Calculated properties

At the PBEsol level, orthorhombic Pb2SeTe3Zn2 (space group Pmmm) (cell parameters taken from Pb2Sn2SeTe3) shows a near-Fermi-level density of states (DOS, window half-width ≈ 0.2 eV) of 0.335 states/eV per atom.
According to PBE, monoclinic B3NiPt6 (space group Cm) has an a-axis lattice constant of 13.29 Å, a b of 7.697 Å, a lattice constant c of 4.922 Å and a lattice parameter β (conventional cell) of 91.60 °.